Task: estimate the r2SCAN+rVV10 result for non-crystalline Si$_{0.73}$Al$_{0.15}$Na$_{0.12}$O$_{x}$ (remark: a learned potential made the glass; the cells have voids).
Answer: glass-limit thermal conductivity at 300 K from Cahill's formula 1.0 W m-1 K-1, high-temperature limit of the Cahill-Pohl minimum thermal conductivity 1.2 W m-1 K-1, longitudinal sound speed c$_{L}$ 5.72 km/s and transverse sound velocity 3.41 km/s

Task: estimate the r2SCAN+rVV10 result for amorphous Al39Ba25Zr20Si16 oxide (remark: a learned potential made the glass).
Answer: glass-limit thermal conductivity at 300 K from Cahill's formula 0.87 W m-1 K-1, high-temperature limit of the Cahill-Pohl minimum thermal conductivity 0.97 W m-1 K-1, longitudinal sound speed c$_{L}$ 4.99 km/s and transverse sound velocity 2.69 km/s

Task: estimate the r2SCAN+rVV10 result for non-crystalline Hf-La-Zr-O-N (cation ratio Hf:La:Zr = 62:25:13, N/(N+O) = 0.31) (remark: a learned potential made the glass).
Answer: glass-limit thermal conductivity at 300 K from Cahill's formula 0.83 W m-1 K-1, high-temperature limit of the Cahill-Pohl minimum thermal conductivity 0.92 W m-1 K-1, longitudinal sound speed c$_{L}$ 4.77 km/s and transverse sound velocity 2.42 km/s

Task: estimate the r2SCAN+rVV10 result for non-crystalline silicon titanium oxide (Ti/(Si+Ti) = 0.21) (remark: a learned potential made the glass; the cells have voids).
Answer: glass-limit thermal conductivity at 300 K from Cahill's formula 0.97 W m-1 K-1, high-temperature limit of the Cahill-Pohl minimum thermal conductivity 1.1 W m-1 K-1, longitudinal sound speed c$_{L}$ 5.36 km/s and transverse sound velocity 3.21 km/s

Q: What does r2SCAN+rVV10 give for non-crystalline Si-Al-O-N (cation ratio Si:Al = 51:49, N/(N+O) = 0.31) (remark: a learned potential made the glass)?
A: The glass-limit thermal conductivity at 300 K from Cahill's formula is 1.4 W m-1 K-1, the high-temperature limit of the Cahill-Pohl minimum thermal conductivity is 1.9 W m-1 K-1, the longitudinal sound speed c$_{L}$ is 8.03 km/s and the transverse sound velocity is 4.64 km/s.

Task: estimate the r2SCAN+rVV10 result for non-crystalline Si$_{0.5}$Y$_{0.29}$La$_{0.21}$O$_{x}$ (remark: a learned potential made the glass).
Answer: glass-limit thermal conductivity at 300 K from Cahill's formula 0.95 W m-1 K-1, high-temperature limit of the Cahill-Pohl minimum thermal conductivity 1.1 W m-1 K-1, longitudinal sound speed c$_{L}$ 5.34 km/s and transverse sound velocity 2.83 km/s

Q: What does r2SCAN+rVV10 give for amorphous Ge15As10Te46Se29 (remark: a learned potential made the glass; its conductivities tend to be high)?
A: The glass-limit thermal conductivity at 300 K from Cahill's formula is 0.24 W m-1 K-1, the high-temperature limit of the Cahill-Pohl minimum thermal conductivity is 0.24 W m-1 K-1, the longitudinal sound speed c$_{L}$ is 2.14 km/s and the transverse sound velocity is 1.15 km/s.

Task: estimate the r2SCAN+rVV10 result for non-crystalline indium zinc oxide (In$_{0.6}$Zn$_{0.4}$O$_{1.3}$) (remark: a learned potential made the glass).
Answer: glass-limit thermal conductivity at 300 K from Cahill's formula 0.90 W m-1 K-1, high-temperature limit of the Cahill-Pohl minimum thermal conductivity 1.0 W m-1 K-1, longitudinal sound speed c$_{L}$ 5.04 km/s and transverse sound velocity 2.46 km/s

Q: What does r2SCAN+rVV10 give for non-crystalline In$_{0.52}$Si$_{0.28}$W$_{0.2}$O$_{x}$ (remark: a learned potential made the glass)?
A: The glass-limit thermal conductivity at 300 K from Cahill's formula is 0.77 W m-1 K-1, the high-temperature limit of the Cahill-Pohl minimum thermal conductivity is 0.83 W m-1 K-1, the longitudinal sound speed c$_{L}$ is 4.14 km/s and the transverse sound velocity is 2.21 km/s.

Task: estimate the r2SCAN+rVV10 result for amorphous Si70Al30 oxide (remark: a learned potential made the glass).
Answer: glass-limit thermal conductivity at 300 K from Cahill's formula 1.1 W m-1 K-1, high-temperature limit of the Cahill-Pohl minimum thermal conductivity 1.3 W m-1 K-1, longitudinal sound speed c$_{L}$ 6.11 km/s and transverse sound velocity 3.63 km/s

Task: estimate the r2SCAN+rVV10 result for non-crystalline Si$_{0.5}$Al$_{0.4}$Ge$_{0.1}$O$_{x}$ (remark: a learned potential made the glass).
Answer: glass-limit thermal conductivity at 300 K from Cahill's formula 1.1 W m-1 K-1, high-temperature limit of the Cahill-Pohl minimum thermal conductivity 1.3 W m-1 K-1, longitudinal sound speed c$_{L}$ 6.19 km/s and transverse sound velocity 3.58 km/s

Task: estimate the r2SCAN+rVV10 result for amorphous Ti57Hf26Ta17 oxide (remark: a learned potential made the glass).
Answer: glass-limit thermal conductivity at 300 K from Cahill's formula 1.0 W m-1 K-1, high-temperature limit of the Cahill-Pohl minimum thermal conductivity 1.1 W m-1 K-1, longitudinal sound speed c$_{L}$ 5.13 km/s and transverse sound velocity 2.70 km/s

Q: What does r2SCAN+rVV10 give for non-crystalline Si-Ba-O-N (cation ratio Si:Ba = 95:5, N/(N+O) = 0.19) (remark: a learned potential made the glass)?
A: The glass-limit thermal conductivity at 300 K from Cahill's formula is 1.1 W m-1 K-1, the high-temperature limit of the Cahill-Pohl minimum thermal conductivity is 1.3 W m-1 K-1, the longitudinal sound speed c$_{L}$ is 6.10 km/s and the transverse sound velocity is 3.61 km/s.

Q: What does r2SCAN+rVV10 give for non-crystalline Ge–Se–S (16 at.% Ge, 54 at.% Se and 30 at.% S) (remark: a learned potential made the glass; its conductivities tend to be high)?
A: The glass-limit thermal conductivity at 300 K from Cahill's formula is 0.24 W m-1 K-1, the high-temperature limit of the Cahill-Pohl minimum thermal conductivity is 0.25 W m-1 K-1, the longitudinal sound speed c$_{L}$ is 2.07 km/s and the transverse sound velocity is 1.12 km/s.

Q: What does r2SCAN+rVV10 give for non-crystalline tin gallium indium oxide (Sn$_{0.37}$Ga$_{0.35}$In$_{0.28}$O$_{1.685}$) (remark: a learned potential made the glass)?
A: The glass-limit thermal conductivity at 300 K from Cahill's formula is 0.95 W m-1 K-1, the high-temperature limit of the Cahill-Pohl minimum thermal conductivity is 1.1 W m-1 K-1, the longitudinal sound speed c$_{L}$ is 5.15 km/s and the transverse sound velocity is 2.58 km/s.

Task: estimate the r2SCAN+rVV10 result for non-crystalline Ta$_{0.55}$Al$_{0.25}$La$_{0.13}$Si$_{0.07}$O$_{x}$ (remark: a learned potential made the glass).
Answer: glass-limit thermal conductivity at 300 K from Cahill's formula 0.84 W m-1 K-1, high-temperature limit of the Cahill-Pohl minimum thermal conductivity 0.91 W m-1 K-1, longitudinal sound speed c$_{L}$ 4.41 km/s and transverse sound velocity 2.42 km/s